{"compound": "Fe5SiB2", "space_group": "I4/mcm", "method": "r2SCAN", "average linear thermal expansion coefficient at 100 K [ppm/K]": 3.2, "average linear thermal expansion coefficient at 200 K [ppm/K]": 6.5, "average linear thermal expansion coefficient at 300 K [ppm/K]": 7.9, "average linear thermal expansion coefficient at 400 K [ppm/K]": 8.6, "average linear thermal expansion coefficient at 500 K [ppm/K]": 8.9, "average linear thermal expansion coefficient at 700 K [ppm/K]": 9.1}
{"compound": "Hf5Al2C3", "space_group": "R-3m", "method": "r2SCAN", "average linear thermal expansion coefficient at 100 K [ppm/K]": 4.0, "average linear thermal expansion coefficient at 200 K [ppm/K]": 5.9, "average linear thermal expansion coefficient at 300 K [ppm/K]": 6.7, "average linear thermal expansion coefficient at 400 K [ppm/K]": 7.2, "average linear thermal expansion coefficient at 500 K [ppm/K]": 7.4, "average linear thermal expansion coefficient at 700 K [ppm/K]": 7.7}
{"compound": "antiperovskite SnSr3O", "method": "r2SCAN+rVV10", "average linear thermal expansion coefficient at 1000 K [ppm/K]": 15.4}
{"compound": "chalcopyrite CdSnP2", "space_group": "I-42d", "method": "r2SCAN+rVV10", "average linear thermal expansion coefficient at 1000 K [ppm/K]": 5.5, "average linear thermal expansion coefficient at 1300 K [ppm/K]": 5.6}
{"compound": "SnHgCu2Te4", "space_group": "I-42m", "method": "r2SCAN+rVV10", "average linear thermal expansion coefficient at 100 K [ppm/K]": 6.4, "average linear thermal expansion coefficient at 200 K [ppm/K]": 8.8, "average linear thermal expansion coefficient at 300 K [ppm/K]": 9.4, "average linear thermal expansion coefficient at 400 K [ppm/K]": 9.6, "average linear thermal expansion coefficient at 500 K [ppm/K]": 9.8, "average linear thermal expansion coefficient at 700 K [ppm/K]": 9.9}
{"compound": "Ba3Si6O12N2", "space_group": "P-3", "method": "r2SCAN", "average linear thermal expansion coefficient at 1000 K [ppm/K]": 10.8}
{"compound": "Pd2Y3Si3", "space_group": "Cmcm", "method": "r2SCAN", "average linear thermal expansion coefficient at 1000 K [ppm/K]": 13.0}
{"compound": "Pd16S7", "space_group": "I-43m", "method": "r2SCAN", "average linear thermal expansion coefficient at 1000 K [ppm/K]": 13.2, "average linear thermal expansion coefficient at 1300 K [ppm/K]": 13.3}
{"compound": "PtLaGe", "space_group": "I41md", "method": "r2SCAN", "average linear thermal expansion coefficient at 1000 K [ppm/K]": 10.1, "average linear thermal expansion coefficient at 1300 K [ppm/K]": 10.2}
{"compound": "hcp Ru", "space_group": "P63/mmc", "method": "r2SCAN", "average linear thermal expansion coefficient at 1000 K [ppm/K]": 6.9, "average linear thermal expansion coefficient at 1300 K [ppm/K]": 7.0}
{"compound": "Ga7InAs8", "space_group": "F-43m", "method": "r2SCAN", "average linear thermal expansion coefficient at 1000 K [ppm/K]": 7.2, "average linear thermal expansion coefficient at 1300 K [ppm/K]": 7.2}
{"compound": "Ga7InN8", "space_group": "Cm", "method": "r2SCAN", "average linear thermal expansion coefficient at 200 K [ppm/K]": 2.6, "average linear thermal expansion coefficient at 300 K [ppm/K]": 4.0, "average linear thermal expansion coefficient at 400 K [ppm/K]": 4.8, "average linear thermal expansion coefficient at 500 K [ppm/K]": 5.3, "average linear thermal expansion coefficient at 700 K [ppm/K]": 5.8, "average linear thermal expansion coefficient at 1000 K [ppm/K]": 6.1}